Calculated properties

r2SCAN+rVV10 run on Ca4CdSe5 (R3m, #160) finished: donor level depth EC − ED (hydrogenic model) = 108.9 meV, hydrogenic donor radius = 9.6 angstrom, static permittivity εs in the screened Coulomb potential of a point charge = 6.8
r2SCAN+rVV10 run on CuHg8Cd3Te12 (P1, #1) finished: modulus of rigidity (G) = 13 GPa, Young's modulus (Y) = 35 GPa
r2SCAN+rVV10 run on La4AuBr5 (C2/m), neutral Br vacancy, Br-rich finished: ΔEf = 4.2 eV
r2SCAN+rVV10 run on USb2O6 (C2/m, #12) finished: bulk elastic modulus = 49 GPa
derived from HSE06, and from the study of doping limits (r2SCAN, against HSE06's band edges) run on hexagonal perovskite Ba5Nb4O15 finished: doping-limit window width = 2.80 eV
HSE06 run on yavapaiite-type BaMo(PO4)2 finished: ΔHf = -2.5 eV atom⁻¹
r2SCAN run on α-NdB3O6 finished: bulk elastic modulus = 136 GPa
r2SCAN run on Y2NbCo2 (Immm, #71), neutral vacancy on the Y sublattice (VY) finished: net moment change per monovacancy (ΔM_vac) = 0.15 Bohr magnetons
r2SCAN run on BaSrZrNbO6 (F-43m, #216) finished: computed band gap = 0.0 eV
r2SCAN run on Ni2Ga2Ge (P-3m1, #164) finished: D_calc = 7.99 g/cc, decomposition energy (negative if stable) = 51 meV/atom, cohesive energy = 4.08 eV atom⁻¹, total density of states (TDOS) at EF = 0.27 per eV per atom
r2SCAN+rVV10 run on GaGeTe (R-3m, #166), (0001)-oriented surface finished: electron affinity Eea calculated with a semilocal XC functional = 4.04 eV, semilocal IP = 4.36 eV
r2SCAN, against HSE06's band edges run on Ca2Bi2O5 (P-1, #2), Zn-on-Bi substitution (ZnBi) finished: donor ionization energy = 2.50 eV, acceptor CTL w.r.t. VBM = 1.25 eV, trap depth of the deepest defect level, relative to the nearest band edge = 1.25 eV
r2SCAN run on DyCuOSe (P4/nmm, #129) finished: D_calc = 8.19 g/cc, decomposition energy (negative if stable) = 9 meV/atom
DD-RSH-CAM with spin-orbit coupling run on Sr2Ga2O5 (Pbca, #61) finished: computed difference between the lowest direct and fundamental band gaps (E_dir − Eg) in DD-RSH-CAM = 0.00 eV
r2SCAN+rVV10 run on PbAs2O6 (P-31m, #162) finished: net spin moment = 0.0 μ_B/atom
r2SCANh run on FeTi15S32 (Cm, #8) finished: average volume per atom = 20 Å^3/atom
HSEsol run on Sr8Ta15PO48 (P1, #1) finished: ΔHf = -3.1 eV atom⁻¹
r2SCAN run on Sc6N5H (C2/m, #12) finished: average volume per atom = 11 Å^3/atom
r2SCAN run on Hf2NbB6 (P6/mmm, #191), face: (0 0 1), rich: B finished: surface formation energy of the most stable termination of the (001) facet at the upper limit of the boron chemical potential = 3.09 J/m2
r2SCAN run on tetragonal YSi2, N interstitial (N_{i}) finished: binding energy of an extra nitrogen atom to the host lattice = 0.44 eV, effective volume of one added nitrogen atom = 3.5 Å^3, Δμ_tot of the cell upon incorporation of a single N atom = 0.00 Bohr magnetons
r2SCAN run on TiSnO4 (Pmn21, #31) finished: ΔHf = -2.6 eV atom⁻¹
DD-RSH-CAM with spin-orbit coupling run on Ga2TeSe2 (Cc, #9) finished: computed band gap = 1.5 eV
r2SCAN run on brownmillerite Ba2In2O5 finished: ΔHf = -2.3 eV atom⁻¹
DD-r2SCANH with spin-orbit coupling run on Ba4Nb2O9 (P63/m, #176) finished: computed band gap = 6.4 eV
r2SCAN run on CuIn5Se4S4 (F-43m, #216) finished: average volume per atom = 24 Å^3/atom
HSE06 run on K2HgSnTe4 (I-42m, #121) finished: computed band gap = 1.2 eV
r2SCAN run on Ba2CuZn (Amm2) finished: D_calc = 4.55 g/cc, decomposition energy (negative if stable) = 55 meV/atom, cohesive energy = 2.43 eV atom⁻¹, total density of states (TDOS) at EF = 0.81 per eV per atom
r2SCAN run on B2 TiCo (Pm-3m, #221) finished: mean E_vac for a set of vacancies = 2.01 eV
r2SCAN run on LaGd7Ga8O24 (Cm, #8), (12-1)-oriented surface finished: surface energy per unit area = 1.4 J/m2
r2SCAN run on GdCuZn2 (Cmcm), (010) surface (remark: on (010), C next to Gd, H to Gd and Zn) finished: r²SCAN barrier height ΔE‡ for dissociating adsorbed CH4 = 1.00 eV, dissociative adsorption barrier of gas-phase CH4 (r2SCAN) = 0.801 eV, transition-state (TS) energy for CH4 splitting at the r2SCAN level = 0.80 eV
r2SCAN run on antiperovskite Sc3AlC (Pm-3m, #221) finished: bulk elastic modulus = 106 GPa
RPBE run on Ti2Rh5Al (Pbam, #55), compare: mixture finished: GGA-RPBE atomic volume = 14.52 Å^3/atom, RPBE formation energy = -0.837 eV atom⁻¹